Simulation summary

CuRh3Fe2 (space group P-3m1), (10-10) face, 3.6 Å film; DFT-PBEsol; near-Fermi-level density of states (DOS, window half-width ≈ 0.2 eV): 1.100 states/eV per atom; spin polarisation near the Fermi level: 0.16 %
Nb4Co3PtGe4 (space group Pm); DFT-r2SCAN; average bond length from Co to its 12 closest atoms: 2.702 Å; average bond length from Pt to its 12 closest atoms: 2.764 Å
Ni2PtFe9 (space group P4/mmm), substitutional aluminum impurity at the iron site (next to 8 Fe), 1 in 18; SOGGA (remark: doubtful: the cells may differ in a second way, such as a distortion that only some of them made, so their differences needn't come from the stated change); net spin magnetic moment per cell: 40.16 Bohr magnetons
CaGe3 (space group I4/mmm); DFT (LDA) (remark: doubtful: it includes the strain energy of another functional's geometry); formation enthalpy: -0.4 eV/atom